| formula | space group | method | magnetic moment [μ_B/atom] |
|---|---|---|---|
| Fe2RhSi | R-3m | r2SCAN | 1.32 |
| Cu2SiSe3 | Cc | PBE | 0.00 |